* monoclinic VNb3Ta (#12): r²SCAN V/N 17.4 A^3/atom